DFT-PBEsol gives BeCdZnSe3 (Imm2) (-1.2% uniaxial strain along [010]) an E(ε) − E(0) of 0.819 meV per atom and a uniaxial stress (tension positive) of -0.928 GPa.
DFT-PBEsol gives AlAsSSe3 (#1) (+0.8% uniaxial strain along [010]) an E(ε) − E(0) of -0.025 meV per atom and a uniaxial stress (tension positive) of 0.101 GPa.
DFT (r2SCAN) gives ordered HgSe0.125Te0.875 (#25) (-2.4% biaxial strain in the (001) plane) an E(ε) − E(0) of 4.780 meV per atom and a direction-averaged in-plane stress σ_ip (positive for tension) of -0.943 GPa.
DFT-PBEsol predicts that TiO (P-62m) (-1.5% biaxial strain in the (0001) plane) has an E(ε) − E(0) of 6.474 meV per atom and a direction-averaged in-plane stress σ_ip (positive for tension) of -7.123 GPa.
PET-OMat-S+D3(BJ) (machine-learned potential) predicts that y-YPS (-1% biaxial strain in the (001) plane) has an E(ε) − E(0) of 1.841 meV per atom and a direction-averaged in-plane stress σ_ip (positive for tension) of -2.289 GPa.
SCAN+rVV10 gives Mg2C (Fm-3m) (-2% uniaxial strain along [111]) an E(ε) − E(0) of 2.810 meV per atom and a uniaxial stress (tension positive) of -3.533 GPa.
DFT (r2SCAN) gives ordered In2.5Ga0.5NAs2 (#8) (-3% biaxial strain in the (010) plane) an E(ε) − E(0) of 15.94 meV per atom and a direction-averaged in-plane stress σ_ip (positive for tension) of -3.756 GPa.
PET-MAD-S 1.6 (machine-learned potential) predicts that ordered Hf2Sc0.5Ga0.5N (#187) (+2% uniaxial strain along [1-100]) has an E(ε) − E(0) of 4.804 meV per atom and a uniaxial stress (tension positive) of 4.620 GPa.
PET-OMAD-S (machine-learned potential) gives Al2CuCo (#139) (+2% uniaxial strain along [110], other dimensions held) an E(ε) − E(0) of 2.700 meV per atom and a uniaxial stress (tension positive) of 3.527 GPa.
DFT (LDA) gives YNaRbCsCl6 (#216) (-2.4% biaxial strain in the (001) plane, other dimensions held) an E(ε) − E(0) of 9.209 meV per atom and a direction-averaged in-plane stress σ_ip (positive for tension) of -2.417 GPa.
GFN1-xTB (tight binding) predicts that α-trisilicon tetranitride (+5.4% shear strain between [0001] and [11-20]) has an E(ε) − E(0) of 8.538 meV per atom and a σ_shear of 4.434 GPa.
WC predicts that antiperovskite InTi3N (-0.8% uniaxial strain along [001]) has an E(ε) − E(0) of -0.153 meV per atom and a uniaxial stress (tension positive) of -0.007 GPa.
MACE-MPA-0 (machine-learned potential) predicts that WHfN2 (#174) (+1.6% biaxial strain in the (10-10) plane, other dimensions held) has an E(ε) − E(0) of 8.376 meV per atom and a direction-averaged in-plane stress σ_ip (positive for tension) of 7.037 GPa.
DFT (r2SCAN) predicts that 87R-carborundum (+1.2% biaxial strain in the (11-20) plane) has an E(ε) − E(0) of 5.258 meV per atom and a direction-averaged in-plane stress σ_ip (positive for tension) of 6.683 GPa.
CHGNet 0.3.0 (machine-learned potential) predicts that ordered Ge0.75Si0.25 (#11) (+1% biaxial strain in the (001) plane) has an E(ε) − E(0) of 0.473 meV per atom and a direction-averaged in-plane stress σ_ip (positive for tension) of 0.299 GPa.
DFT-PBEsol predicts that ordered Al0.5In0.5B4P3Sb2 (#6) (+2% uniaxial strain along [010], other dimensions held) has an E(ε) − E(0) of 3.938 meV per atom and a uniaxial stress (tension positive) of 4.100 GPa.
DFT-PBEsol gives wurtzite indium monoantimonide (-2.4% uniaxial strain along [0001]) an E(ε) − E(0) of 4.676 meV per atom and a uniaxial stress (tension positive) of -1.701 GPa.
DFT-PBEsol predicts that 2H-ScCuO2 (P63/mmc) (+0.75% uniaxial strain along [0001]) has an E(ε) − E(0) of 0.644 meV per atom and a uniaxial stress (tension positive) of 2.316 GPa.
DFT (LDA) gives Cr2FeGaN (P4/mmm) (+2.4% biaxial strain in the (001) plane, other dimensions held) an E(ε) − E(0) of 23.69 meV per atom and a direction-averaged in-plane stress σ_ip (positive for tension) of 14.34 GPa.
rigid-ion Morse (force field) predicts that cubic perovskite barium metatitanate (-2.4% biaxial strain in the (001) plane) has an E(ε) − E(0) of 10.41 meV per atom and a direction-averaged in-plane stress σ_ip (positive for tension) of -5.632 GPa.
DFT (r2SCAN) predicts that Sr2Si3 (Cmcm) (-2.4% biaxial strain in the (001) plane) has an E(ε) − E(0) of 8.277 meV per atom and a direction-averaged in-plane stress σ_ip (positive for tension) of -2.423 GPa.
PET-OMat-S (machine-learned potential) gives semseyite (Pb9Sb8S21) (+2.25% shear strain between [100] and [010]) an E(ε) − E(0) of 0.756 meV per atom and a σ_shear of 0.382 GPa.
SevenNet-l3i5+D3(BJ) (machine-learned potential) gives PtHf3Se8 (#1) (-3% biaxial strain in the (001) plane) an E(ε) − E(0) of 11.92 meV per atom and a direction-averaged in-plane stress σ_ip (positive for tension) of -2.992 GPa.
DFT-PBEsol predicts that Pb2CdSn3S6 (C2/m) (-1% uniaxial strain along [100]) has an E(ε) − E(0) of 0.740 meV per atom and a uniaxial stress (tension positive) of -0.938 GPa.
WC gives hexagonal indium mononitride (+4.5% shear strain between [11-20] and [1-100]) an E(ε) − E(0) of 5.241 meV per atom and a σ_shear of 2.433 GPa.
PET-OMat-S (machine-learned potential) predicts that Ga3Ru8V4Si (#47) (-2% uniaxial strain along [010]) has an E(ε) − E(0) of 4.521 meV per atom and a uniaxial stress (tension positive) of -5.429 GPa.
rigid-ion Morse (force field) predicts that cubic strontium tin oxide (+3% biaxial strain in the (111) plane) has an E(ε) − E(0) of 21.49 meV per atom and a direction-averaged in-plane stress σ_ip (positive for tension) of 8.197 GPa.
vdW-DF2 predicts that Ga3In3PAs5 (#146) (-1% uniaxial strain along [0001]) has an E(ε) − E(0) of 0.852 meV per atom and a uniaxial stress (tension positive) of -0.920 GPa.
SevenNet-0 (machine-learned potential) predicts that Ni2In3 (P-3m1) (+1.5% uniaxial strain along [11-20]) has an E(ε) − E(0) of 0.659 meV per atom and a uniaxial stress (tension positive) of 0.791 GPa.
SevenNet-0 (machine-learned potential) gives Ni7Pt (#187) (+1.5% uniaxial strain along [11-20], other dimensions held) an E(ε) − E(0) of 2.509 meV per atom and a uniaxial stress (tension positive) of 4.554 GPa.
MACE-MPA-0 (machine-learned potential) predicts that V2Pt3 (Immm) (+1.5% biaxial strain in the (100) plane) has an E(ε) − E(0) of 9.095 meV per atom and a direction-averaged in-plane stress σ_ip (positive for tension) of 6.559 GPa.
rVV10 gives V2Se3 (#12) (+0.8% uniaxial strain along [010]) an E(ε) − E(0) of 0.612 meV per atom and a uniaxial stress (tension positive) of 1.207 GPa.